Calculated properties

Compound  Symmetry  Case  Method  Remark  ⁷³Ge isotropic HF parameter a [MHz]  Uniaxial part (A∥ − A_iso)/2 of the Ge-73 hyperfine tensor [MHz]
diamond-cubic Ge  Fd-3m  N on Ge's site next to a vacancy of Ge, at the measured lattice, charge 0, spin 1/2, about Cs symmetry, nucleus: Ge with 3 Ge at 2.45 to 2.47 Å, with the most spin  r²SCAN on HSE06 geometries  probably depends on the cell's size; sensitive to the k-mesh; rough, as it's sensitive to the k-mesh; the isotropic part lacks core polarization  -153  -15.1